First-principles data

gaseous NEt3, name: triethylamine; ωB97X-D3(BJ); shortest C–H bond: 1.101 angstrom; maximum C–H bond length: 1.113 angstrom; distance between bonded carbon atoms: 1.524 angstrom; d(C-N): 1.460 angstrom
the gas-phase reaction Hf(CH3)2Cp2 + HOSiH2OSiH2OH → Hf(OSiH2OSiH2OH)(CH3)Cp2 + CH4, second reactant: a molecular model of a pair of neighbouring silanols; surface modeled: silica; PBE0-D3(BJ)//ωB97X-D3(BJ) (remark: not checked against measurements); enthalpy of reaction at 298 K: -202.7 kJ mol⁻¹
C on Si's site near the interface of SiO2 on the polar faces of 4H-SiC, 0.8 Å into the 4H-SiC from interface 1, the Si face, (0001), of 4H-SiC against SiO2, at a site bonded to 3 C + 1 O, Fermi level at the VBM of 4H-SiC, against graphite and Si; r2SCAN meta-GGA (remark: one site in one model; not converged with the cell's size; not checked against measurements); E_f (q = -2): 9.89 eV
diamond cubic Si (Fd-3m), C on Si's site next to S on Si's site, charge +1, spin 1/2, about C3v symmetry, nucleus: Si with 1 C at 1.91 Å and 3 Si at 2.37 to 2.41 Å, 1.91 Å from the atom with the most spin, mean of 3 alike; r²SCAN on HSE06 geometries (remark: sensitive to the k-mesh); ∫(ρ↑ − ρ↓) dV over the atom's Voronoi cell: -0.002 electrons
monoclinic hafnia, La–vacancy complex (La_{Hf}–V_{O}), on the O site with 3 Hf neighbours at a mean 2.08 Å, net spin 0 μB at charge -1 and 1 μB at charge -2; HSE06 hybrid DFT (remark: such values missed their lab check); relaxation energy in charge state -1, from the equilibrium geometry of charge state -2: 0.81 eV; S_HR in charge state -1, from the geometry of charge state -2: 20; effective vibrational quantum ħΩ at charge -1 along the generalized coordinate Q between charge states -1 and -2: 32 meV; effective vibrational quantum ħΩ at charge -2 along the generalized coordinate Q between charge states -1 and -2: 31 meV
AlN (aluminum nitride), C–H complex (C_{N}–H_{i}), charge +1, spin 1/2, about Cs symmetry, nucleus: Al with 3 N at 1.83 to 1.88 Å, 1 H at 1.97 Å and 1 C at 2.03 Å, 2.03 Å from the atom with the most spin, mean of 2 alike; PBEsol on HSE06 geometries (remark: the isotropic part lacks core polarization); isotropic component of the aluminum-27 hyperfine interaction: -12.6 MHz; ²⁷Al anisotropic hyperfine constant b (A∥ = a + 2b): 2.58 MHz
GaN (gallium(III) nitride) (P6_3mc), slip by 1/3[-1-123] on the (11-22) plane, between atomic planes 1.02 Å apart; HSE06 on r²SCAN geometries (remark: not checked against measurements); γ_us (normal and lateral relaxation): 3275 mJ/m²
HCOO adsorbed on Ru(0001) precovered with 1.3 (EtCp) per nm², 1.59 nm² cell; optB88-vdW//rev-vdW-DF2 (remark: the same calculation in rev-vdW-DF2 missed its lab check on clean surfaces); energy of formation from H2O(g), CH4(g) and H2(g): 0.43 eV
amorphous indium gallium zinc oxide with an atomic ratio of In:Ga:Zn = 2:2:1, O atom (bonded to 1 In, 2 Ga and 1 Zn; 3.49 Å from the defect) at interstitial H (charge -1; as a hydroxyl; nearest metals In at 2.5 Å, In at 2.7 Å, Ga at 2.8 Å, In at 2.8 Å and In at 2.9 Å); r2SCAN meta-GGA (remark: not checked against measurements; a learned potential made the glass; metals trap two of the electrons, and in HSE06 such forms are almost never as stable as charge +1; without the cell's charged background, about 0.2 eV higher per unit of positive charge; with the core hole its sign may differ); initial-state oxygen 1s core-electron binding energy minus its mean value in the film without defects: -0.26 eV; ΔE_B(O 1s, initial state) with respect to the same site in the defect-free cell: -0.18 eV
amorphous InZnO_x (In/Zn = 1/3), O atom (bonded to 4 Zn; 2.91 Å from the defect) at interstitial H (charge -1; as a hydroxyl; nearest metals Zn at 2.2 Å, Zn at 2.3 Å, Zn at 2.4 Å, Zn at 2.6 Å and In at 2.8 Å); r2SCAN meta-GGA (remark: not checked against measurements; a learned potential made the glass; it may ionize in a larger cell; metals trap two of the electrons, and in HSE06 such forms are almost never as stable as charge +1; without the cell's charged background, about 0.2 eV higher per unit of positive charge; with the core hole its sign may differ); initial-state oxygen 1s core-electron binding energy minus its mean value in the film without defects: -0.04 eV; ΔE_B(O 1s, initial state) with respect to the same site in the defect-free cell: 0.43 eV
antipolar orthorhombic (Pbca) HfO2 with Y on 12.5% of the cation sites and compensating vacancies on 3.12% of the O sites, with the dopants filling adjacent cation planes in turn, normal to the polar phase's a axis, stress-free, Hf28Y4O62 cell; DFT-LDA; shortest axis of the pseudocubic unit cell: 5.009 angstrom; middle pseudocubic lattice parameter: 5.045 angstrom; longest pseudocubic lattice constant: 5.186 angstrom
neutral Ne atom interacting with a neutral Ni atom in vacuum, lowest electronic state found; scalar-relativistic r²SCAN; energy of the highest occupied orbital at an internuclear distance of 1 Å: -4.83 eV; energy of the highest occupied orbital at an internuclear distance of 1.1 Å: -4.58 eV; energy of the highest occupied orbital at an internuclear distance of 1.2 Å: -4.37 eV; energy of the highest occupied orbital at an internuclear distance of 1.3 Å: -3.99 eV; energy of the highest occupied orbital at an internuclear distance of 1.4 Å: -3.62 eV; energy of the highest occupied orbital at an internuclear distance of 1.5 Å: -3.43 eV
additional magnesium atom in the amorphous AlN matrix, charge 0, mean over cells' lowest sites; HSE06 on r²SCAN geometries (remark: not checked against measurements; a learned potential made the glass); solution energy referenced to the isolated Mg atom: -0.73 eV
gaseous GeMe2(OMe), name: methoxodimethylgermanium; ωB97X-D3(BJ); ZPVE: 3.127 eV
decomposition of adsorbed NH2NH to adsorbed NH2 and adsorbed NH on the W(110) surface; optB88-vdW//rev-vdW-DF2 (remark: the same calculation in rev-vdW-DF2 missed its lab check); reaction barrier measured from the adsorbed reactant: 0.35 eV
rupture of the Si–N bond of Si(NHSiH3)2F-NHSiH3 (a model cluster for silicon nitride) by a water molecule with the aid of ethane-1,2-diamine in aqueous solution, 3 further explicit waters, etchant at 1 mol/L, associative path; ωB97M-V/SMD//B3LYP-D4 (remark: this method missed its lab check); ΔE(IM3, adduct) relative to separated reactants: -64.2 kJ mol⁻¹; electronic energy of the fourth transition state relative to the separated reactants (Si-N breaks and H transfer): -45.2 kJ/mol; electronic energy of the post-reaction complex with respect to the separated reactants: -77.4 kJ mol⁻¹
alpha-quartz SiO2 (P3221), vacancy of Si, charge -1, spin 1/2, about C1 symmetry, nucleus: O with 1 O at 1.44 Å and 1 Si at 1.64 Å, 2.62 Å from the atom with the most spin; HSE06 hybrid DFT (remark: this charge is never the stable one); p-projected spin magnetization within the atom's PAW sphere: 0.039 electrons
gas-phase ion-pair formation e⁻ + BCl(NEtMe) → BCl⁻ + NEtMe⁺ (rearranged) + e⁻; PBE0-D3(BJ)//ωB97X-D3(BJ) (remark: not checked against measurements); thermochemical threshold E_th(0 K): 9.02 eV
neutral Tc atom interacting with a neutral In atom in vacuum, lowest electronic state found, relative to the separate atoms; scalar-relativistic CCSD(T) (remark: not checked against measurements); pair interaction energy at an interatomic distance of 0.4 Å: 5722.3 eV; pair interaction energy at an interatomic distance of 0.45 Å: 4093.2 eV; pair interaction energy at an interatomic distance of 0.5 Å: 3033.0 eV; pair interaction energy at an interatomic distance of 0.6 Å: 1739.5 eV; pair interaction energy at an interatomic distance of 0.7 Å: 1008.0 eV; pair interaction energy at an interatomic distance of 0.8 Å: 589.7 eV
La10O3Si8 (P6/mmm), r2SCAN structure; r²SCAN with spin–orbit coupling; average Fermi velocity: 2.89 ×10⁵ m/s
the aqueous equilibrium [WOF5(OH)]²⁻ + HF ⇌ [WOF6]²⁻ + H2O; PBE0-D3(BJ)/SMD//B3LYP-D4 with no outer waters (remark: not checked against measurements, and ωB97M-V/SMD's mean absolute error on binding constants is 8.1 log units); log_10 K (25 °C): 7.1
GaP (gallium(III) phosphide) (F-43m), antiphase domain boundary on (110), after sliding sideways from the ideal structure, under 2% tensile biaxial strain in the plane; PBEsol on r²SCAN geometries (remark: not checked against measurements); planar fault energy: 473 mJ/m²
WOF4 (tungsten oxide tetrafluoride) (I4); rev-vdW-DF2 (remark: not checked against measurements; has imaginary modes); harmonic-phonon ΔH_f at 298 K relative to W(s), O2(g) at 1 bar and F2(g) at 1 bar: -2.669 eV atom⁻¹
Σ43 (335)[1-10] symmetric tilt grain boundary in fcc Ir; RPBE (remark: not checked against measurements; may depend on the cell's size); work of separation, W_sep: 3.54 J m⁻²
the gas-phase reaction SnCl3(StBu) → SnCl3(SH) + Me2C=CH2; CCSD(T)//PBE0-D3(BJ) (remark: not checked against measurements); single-step barrier height in enthalpy at 298 K: 191.1 kJ mol⁻¹
HfCl4 on clean Si0.5Ge0.5(100)-p(2×2) with buckled dimers, coverage 0.82 per nm², intact; r²SCAN+rVV10 (remark: this method missed its lab check; one random arrangement of the alloy); binding energy to the surface (negative if bound): -1.48 eV
the reaction P2* → 2 P* on Ru/Si-terminated CsCl-type RuSi(110); RPBE//rev-vdW-DF2; reaction barrier measured from the adsorbed reactant: 0.51 eV
aqueous cleavage of the Sn-O bond of Sn(OH)3-OSn(OH)2CH3 (a cluster model of a tin-oxo resist) by H2O2 (keeping its O-O bond), 3 further explicit waters, etchant at 1 mol/L, a path on which the metal first binds the new group; ωB97M-V/SMD//B3LYP-D4 (remark: this method missed its lab check; rough, as its top isn't a saddle; the metal has fewer neighbors than in many solids, so may react far more easily than its film; the metal may hold too few waters; ωB97M-V's barriers on metals are below measured ones; forms with a further bridge, which can be much lower, were left out); gas-phase electronic contribution to the activation free energy at 25 °C: 26.8 kJ mol⁻¹; implicit solvation contribution to the free energy barrier at 25 °C: 18.9 kJ mol⁻¹; ΔZPE term of the free-energy barrier ΔG‡ at 25 °C: 4.3 kJ mol⁻¹; thermal enthalpy contribution to the Gibbs free energy of activation at 25 °C: -4.4 kJ mol⁻¹; entropy term (-TΔS) of the free energy barrier at 25 °C: 8.7 kJ mol⁻¹
vacuum-separated Hf0.5Zr0.5O2 (111) slab containing 3 cation layers and constructed from the monoclinic structure (space group P21/c), Hf and Zr in alternate planes, with 4 H2O taken up on each face per 49 Å² cell; PBEsol on r²SCAN+rVV10 geometries (remark: not checked against measurements; sensitive to the arrangement of H); absolute vacuum-level difference between the two surfaces: 0.11 eV
a-In-Ga-Zn-O (In:Ga:Zn = 10:1:1) containing an H_i defect, mean over samples; DD-PBE0 (remark: a learned potential made the glass; the activation energy is too high, to judge by measurements); long-range E_m from the lowest-energy site in the +1 charge state: 1.55 eV
InAs (F-43m) with 6.25% of the As atoms replaced by Ge (1.1×10²¹ cm⁻³), periodic array of neutral dopants, at the undoped r2SCAN+rVV10 lattice, no spin-orbit coupling; TASK on r²SCAN geometries (remark: not checked against measurements); valence band maximum minus Fermi energy for the pristine crystal with an equal number of holes in the rigid-band picture: 0.292 eV; Fermi-level density of states N(E_F) for the same number of holes in rigid host bands: 6.1e+21 per eV per cm³
a-InGaZnO4 cooled at a rate of 3 × 10¹² K/s, hydroxyl's O at interstitial H (charge +1); r²SCAN with a full core hole (remark: such values missed their lab check; a learned potential made the glass; most sites include a lasting rearrangement of the glass); site-averaged O K-edge XANES onset energy (15 sites, 0.25 Mb cross-section criterion, 1 eV broadening, energy scale aligned with the measured ZnO peak): 533.39 eV; onset energy E_onset of the O K absorption edge at 0.25 Mb (smallest of 15 site values, 1 eV broadening, calibrated against the measured ZnO peak): 532.75 eV; oxygen K-edge X-ray absorption threshold, highest of 15 sites, taken where the cross section reaches 0.25 Mb with 1 eV broadening and calibration against the measured peak of ZnO: 533.89 eV; 1σ width of the distribution of O K-edge absorption onset energies over 15 sites: 0.34 eV; centre of gravity of the oxygen K-edge absorption spectrum over 528–548 eV, with 1 eV broadening and calibration to the measured peak of ZnO, averaged across 15 sites: 539.36 eV; centre of gravity of the oxygen K-edge X-ray absorption from 528 to 548 eV, with 1 eV broadening and the energy scale set by the measured ZnO peak, smallest of 15 site values: 538.93 eV